La3RhPt8 in No. 166 | DFT (r2SCAN) | CIELAB lightness L*: 81 | CIELAB a* (+ red, − green): 2 | b*: 3 | chroma C*: 3